hydroxylated monoclinic HfO2(-111) surface (2.3 terminal OH/nm², 2.3 bridging OH/nm²), Cl atom (in Cl4Ta; bonded to Ta, and to Hf of the surface; Cl-Ta 2.44 Å, Cl-surface Hf 2.81 Å) of the adsorbed product of the step O-H* + TaCl5 → O-TaCl4* + HCl, at a coverage of 0.76/nm²
functional: PBEsol ΔSCF on r2SCAN+rVV10 geometries
remark: its lab check passed, but had no case like this; the product may have lower forms
E_B(Cl 2p3/2) (adsorbate-free surface E_vac = 0, calibrated to one experimental line): 203.72 eV

NH2- and H-passivated Si(100)-2×1 (one of each per dimer, NH2 lining one side of the row and H the other), Cl atom (no bond to the surface; accepting 2 H bonds from N) of reacted HCl (split into Cl (with no bond to the surface) and H (on N)), at a coverage of 0.85/nm²
functional: HSE06 ΔSCF on r2SCAN+rVV10 geometries
remark: other products may be lower
E_B(Cl 2p3/2) (adsorbate-free surface E_vac = 0, calibrated to one experimental line): 201.14 eV

OH-terminated α-cristobalite SiO2(101) bearing 4.9 single Si–OH groups per square nanometer, Cl atom (in Cl2MoO; bonded to Mo; accepting an H bond from O) of the adsorbed product of the step O-MoOCl3* + H → O-MoOCl2* + HCl (earlier: MoOCl4 binds at O-H and loses Cl as HCl), at a coverage of 0.61/nm²
functional: HSE06 ΔSCF on r2SCAN+rVV10 geometries
remark: its lab check passed, but had no case like this; the product may have lower forms
E_B(Cl 2p3/2) (adsorbate-free surface E_vac = 0, calibrated to one experimental line): 204.74 eV

bare Ru(0001), Cl atom (bonded to Ta, and to Ru of the surface; one of 2 alike) of intact adsorbed TaCl5, coverage 0.99 per nm²
functional: r2SCAN ΔSCF on r2SCAN+rVV10 geometries
remark: its lab check passed, but had no case like this
Cl 2p3/2 binding energy (referenced to the Fermi level, calibrated to one measured line): 199.04 eV

amorphous Al2O3 with 7.2 OH groups/nm², Cl atom (bonded to In; Cl-In 2.36 Å) of intact adsorbed InCl3, at a coverage of 0.90/nm²
functional: PBEsol ΔSCF on r2SCAN+rVV10 geometries
remark: its lab check passed, but had no case like this; one small patch, and a learned potential made the glass; the surface is metastable, as it has a lower form; a bond of the surface opens
E_B(Cl 2p3/2) (adsorbate-free surface E_vac = 0, calibrated to one experimental line): 202.99 eV